With r²SCAN, we obtain for arsenic on the germanium site (4-fold site) in ZrCuGe2 (#129) (on 1 of 16 sublattice sites) a lattice constant a of 3.773 Å, a lattice constant c of 9.265 Å, a mean distance from the doped site to its 4 nearest neighbours of 2.472 Å and a change in volume per atom of -0.029 %.
Calculations on MoIr2Al (#123) with PBEsol yield a bulk modulus of 289 GPa.
Calculations on Li3Hg2In3Se3S5 (#1) with TPSS (remark: doubtful: it includes the strain energy of another functional's geometry) yield an energy of mixing from Li3Hg2In3Se8 and Li3Hg2In3S8 in the P-4 structure of 6.466 meV/atom.
Calculations on the (0 1 0) surface plane of Sc7Ge2Te2 (#44) (6.9 Å thick) with BEEF-vdW (remark: doubtful: it includes the strain energy of another functional's geometry) yield a surface energy of 1.47 J/m2.
With PBEsol, we obtain for AuSnInSe3 (#63) a bulk modulus of 41 GPa.
With r²SCAN, we obtain for a (100) film of Hf3Si (about 11 Å thick, with Mn for the outermost Hf) a magnetic moment of 0.21 μB/atom.
Calculations on InBPSb (P3m1) with PBEsol yield a bulk modulus of 77 GPa.
Calculations on neutral interstitial zirconium in MgZr3Pt2PdIn2 (#8) (27-atom supercell) with r²SCAN yield a largest shift of a host atom of 1.101 Å.